[r2SCAN] ordered In0.25Al0.75 (space group Pm-3m): enthalpy of formation = 0.2 eV/atom